crystal & symmetry & theory & formation energy [eV per atom] \\
\hline
Ca2Zn6Al & P-3m1 & r²SCAN+rVV10 & -0.2 \\